Computed values

Compound, System, Theory, Remark, Result
hydrogen-terminated Si(110) surface, "reaction GeH2(g) + H* → GeH3* (insertion in a surface bond) at a surface Si atom, 1.25 nm² cell", transition-state theory on ωB97M-V//r2SCAN+rVV10 with a CCSD(T) cluster correction, not checked against measurements, "log10(rate/s⁻¹) per free site from the gas at 1 Torr, 800 °C 4.3; log10(rate/s⁻¹) per free site from the gas at 1 Torr, 1000 °C 4.2; log10 of the surface reaction rate constant in s⁻¹, starting from the adsorbed state, at 400 °C 11.2; log10 of the surface reaction rate constant in s⁻¹, starting from the adsorbed state, at 600 °C 11.6; log10 of the surface reaction rate constant in s⁻¹, starting from the adsorbed state, at 800 °C 11.9; log10 of the surface reaction rate constant in s⁻¹, starting from the adsorbed state, at 1000 °C 12.0"
reaction Cu(Me-amd)* → Cu(CH3NC(CH3)NCH2)* + H* on Al-terminated θ-CuAl2(001), "Me-amd: N,N'-dimethylacetamidinate", optB88-vdW//rev-vdW-DF2, this method puts whole depositions too far uphill, reaction energy with each species adsorbed separately 0.12 eV
bare Ru(0001) surface, "reaction HfCp(NMe2)3 → Hf(C5H5)(NMe2)2* + NMe2* (HfCp(NMe2)3 = (cyclopentadienyl)tris(dimethylamido)hafnium) at a full inhibitor layer of thiophene (bound by thiophene → C4H4S*; 2.5 per nm²), less one molecule per cell,, 1.57 nm² cell", optB88-vdW//r2SCAN+rVV10, not checked against measurements, ΔE_rxn (separated reactants → adsorbed products) -0.12 eV
amorphous SiO2 surface with an OH density of 4.1 nm⁻², "RuO4 adsorbed on a full inhibitor layer of 1,2,4-triazole (bound by triazole + OH* → C2H2N3* + H2O; 3.4 per nm²), less one molecule per cell,, 1.45 nm² cell", optB88-vdW//r2SCAN+rVV10, not checked against measurements; one patch of a glass that a learned potential made; the slab has a lower form, E_ads of the molecule (negative = bound) -0.57 eV